Simulation summary

Q: What does PBE give for the (11-20) surface of MoP [P-6m2] (8.0 Å thick film)?
A: The work function is 4.50 eV.

Task: estimate the optB88-vdW result for ordered Sc0.5In0.5N [C2/m].
Answer: theoretical bandgap energy 1.83 eV

Task: estimate the PBE result for Mn substituting for Cd in CdHgS2 [Cm] (under +0.8% of biaxial strain in the (10-10) plane, 12.5% Mn).
Answer: net magnetic moment of the simulation cell (spin only) 4.999 Bohr magnetons and largest atomic spin magnetic moment 4.649 Bohr magnetons

Q: What does PBEsol give for rutile MoO2?
A: The E_f is -2.07 eV/atom.
In the lab, it shows a formation enthalpy of -130 kcal/mol (tetragonal, TiO2 type, 298 K).

Task: estimate the vdW-DF2 result for the (11-20) surface of HgCd2ZnO4 [P3m1] (5.2 Å thick film).
Answer: theoretical Eg^dir 1.058 eV

Task: estimate the PBEsol+D3(BJ) result for Cu substituting for Mg (site 2 of 2) in Mg2GeSiO6 [R3] (1 in 8) (remark: doubtful: it includes the strain energy of another functional's geometry).
Answer: substitution energy 5.60 eV

Q: What does PW91 give for ordered Na0.75Li0.25H [Pm-3m]?
A: The direction-averaged hole mass mh (harmonic mean) is 1.034 mₑ.

Task: estimate the HSE06 result for a Cu-on-Cd substitution (Cu_Cd) (site 2 of 2) in Cd2MgZnTe4 [I-4] (site fraction 1/8).
Answer: theoretical largest gap near EF 1.492 eV, theoretical occupied-unoccupied gap 0.240 eV and largest atomic spin magnetic moment 0.160 Bohr magnetons

Q: What does PBE give for a Ge-on-Pb substitution (Ge_Pb) in Li6PtPb2 [P-62m] (site fraction 1/6) (remark: doubtful)?
A: The electronic DOS in a window of about ±0.4 eV centered on the Fermi energy is 0.258 states/eV per atom.

Task: estimate the PET-MAD-S 1.6 (machine-learned potential) result for MgY2Sb2 [P4/mbm].
Answer: B0 53 GPa

Task: estimate the LDA result for a free-standing 2D crystal of BN [Fmm2] (5-layer-thick film).
Answer: ionization energy 5.98 eV

Q: What does r2SCAN give for a neutral vacant O site (Va_O) (4-fold site) in BaSrNb2O6 [P4/mmm] (30-atom supercell, referenced to the pure elements) (remark: doubtful: it includes the strain energy of another functional's geometry)?
A: The ΔEf is 6.76 eV.